Calculated properties

1. hydroxylated anatase TiO2(001), with 4.7 terminal OH per nm², Cl atom (bonded to Mo, and to Ti of the surface) of intact adsorbed MoO2Cl2, coverage 0.78 per nm²: HSE06 ΔSCF on r²SCAN+rVV10 geometries (remark: not checked against measurements; the real surface's full reconstruction is left out) chemical shift ΔE_b of the chlorine 2p3/2 binding energy relative to chlorine bonded to molybdenum in MoO2Cl2 vapour -1.81 eV
2. the reaction Ir(C2H4)2(acac)* → Ir(C2H4)(acac)* + C2H4* on Ir(111) precovered with 2.5 acac per nm², 1.61 nm² cell, acac: acetylacetonate: harmonic transition-state theory on rev-vdW-DF2 (remark: this method missed its lab check on clean surfaces' barriers; the barrier may be far too high, as the path may not begin at the reactant's lowest pose; may be too fast, as any rise to the separated fragments isn't counted) decadic logarithm of the forward rate coefficient in s⁻¹ at 200 °C -6.9, decadic logarithm of the forward rate coefficient in s⁻¹ at 300 °C -3.8, decadic logarithm of the forward rate coefficient in s⁻¹ at 400 °C -1.7, log10(s_r) at 300 °C, with s_r the reactive sticking coefficient without blocking by the layer -14.6
3. single gold adatom supported on monolayer PtSe2 in the 1T phase: HSE06+D3(BJ)//r²SCAN+rVV10 (remark: the same calculation in r2SCAN+rVV10 missed its lab check on metal adatoms; the program warned about an electronic state; may depend on the cell and k-mesh) adatom adsorption energy, E_ads = E(slab+atom) − E(slab) − E(atom) -1.388 eV
4. gaseous SbHMe2, name: hydridodimethylantimony: G0W0@ωB97X-D3(BJ)//ωB97X-D3(BJ) IE of occupied level 1, numbered from the top with degenerate levels merged 8.9 eV
5. α-cristobalite SiO2(101) with 4.9 single silanols per nm², band of the Si-O stretch of O bonded to Hf and Si (one mode per cell) at the reacting site after the step O-H* + HfCp2Me2 → O-Hf(C5H5)2Me* + CH4, 1.6 nm² cell: rev-vdW-DF2 (remark: the product may have lower forms) mean bond length ⟨r⟩ of the stretching bonds 1.612 Å
6. (110) surface of aluminum, initially bare, with 1.1 oxygen atoms added per square nanometer, recoil ejection of AlO from the surface, collective kick of the AlO unit (shared ligands in) along the surface normal, outward, 6 Al–Al and 2 O–Al bonds to the surface, Al at −0.43 Å relative to the highest atom, 0.90 nm² cell, 0 K, one 6.105 eV trajectory, departing species = kicked atoms with ligands that went along, minus any shed: r²SCAN molecular dynamics retarding force on the leaving fragment at 9.97 fs 2.54 eV/Å, retarding force on the leaving fragment at 20.9 fs 2.60 eV/Å, retarding force on the leaving fragment at 34.32 fs 2.15 eV/Å, retarding force on the leaving fragment at 50.14 fs -2.37 eV/Å, retarding force on the leaving fragment at 64.28 fs 2.14 eV/Å, retarding force on the leaving fragment at 80.74 fs 2.62 eV/Å
7. perovskite SrTiO3 with 1 Sr replaced by Bi and 1 Ti by Sc in a supercell of 8 formula units, one quasi-random cell, stress-free, space group R3, pseudocubic axes a ≤ b ≤ c, single domain at 0 K and fixed strain: r²SCAN+rVV10 with PBEsol's Born charges and ε∞ (remark: this method missed its lab check; the cell is polar, so this may be a frozen ferroelectric's response; omits the quantum motion that keeps real SrTiO3 non-polar) c-axis large-signal dielectric constant κ for a ±1 MV/cm field swing 79.7, polarization change ΔP from 0 to 1 MV/cm along the stiffer of the ±c directions 5.31 μC/cm2, stored energy per unit volume at 1 MV/cm applied along c in the stiffer sense 2.54 J/cm³, field-induced polarization at 1 MV/cm along c (softer field polarity) 8.63 μC/cm2, energy storage density at 1 MV/cm in the softer direction along the c axis 4.89 J/cm³
8. rutile-structured SnO2(110) after surface fluorination to 9.3 F/nm², reaction Sn(NH2)* + F* + NH3(g) → Sn(NH2)2* + HF(g) at a top Sn atom (originally bonded to 5 O and 1 F), cell area 1.29 nm²: rev-vdW-DF2//r²SCAN+rVV10 (remark: not checked against measurements; a state may be metastable; sensitive to the slab's thickness) reaction energy of ligand uptake 2.15 eV
9. In-Zn-O in the amorphous phase (In:Zn at. ratio 2:1), O atom (bonded to 3 In and 1 Zn; 3.56 Å from the defect) at interstitial H (charge -1; as a hydroxyl; nearest metals Zn at 2.5 Å, Zn at 2.6 Å, In at 2.7 Å, In at 2.8 Å and In at 2.9 Å): HSE06 on r²SCAN geometries (remark: such values missed their lab check; a learned potential made the glass; metals trap two of the electrons, and in HSE06 such forms are almost never as stable as charge +1; includes a lasting rearrangement of the glass; the sign means little, as η is near 1) C_Q(¹⁷O) -0.79 MHz
10. polar Pca2_1 Hf0.5Zr0.5O2(001) slab between two RuAl(110) electrodes held at the same potential, 8 cation planes thick, ordered alloy, CsCl-type RuAl strained to fit the film, abrupt single-domain model, polarization counted from cubic fluorite, with 1 O added for each outermost cation at its top interface, polarized away from the top interface: PBEsol on r²SCAN+rVV10 geometries (remark: not checked against measurements; an electrode reconstructed; includes any change in the interface's reconstruction) uncorrected change in energy on oxygen uptake by the stoichiometric interface, with O2 at 0 K as reference -3.30 eV per O added
11. aqueous cleavage of the Si-Si bond of SiH(OH)-SiH2 in the ring SiH(OH)(SiH2)5 (a cluster model of amorphous silicon) by HF, plus 3 explicit H2O, etchant conc. 1 M, proceeding associatively: PBE0-D3(BJ)/SMD//B3LYP-D4 (remark: this method missed its lab check) Gibbs free energy of activation ΔG‡ at 25 °C for the greatest climb from the reactants or any previously reached minimum 83.7 kJ mol⁻¹, log10(k_Eyring/s⁻¹) per bond at 25 °C with 1 mol/L etchant -1.9
12. zinc-blende boron nitride, Si_{B}–V_{N}, charge +1, spin 1/2, about Cs symmetry, nucleus: B with 4 N at 1.54 to 1.57 Å, 2.54 Å from the atom with the most spin, mean of 2 alike: HSE (remark: in a test radical the isotropic part was over 25% off the all-electron value) ¹¹B Fermi contact term A_iso 5.42 MHz, b(¹¹B) (A∥ = a + 2b) 0.88 MHz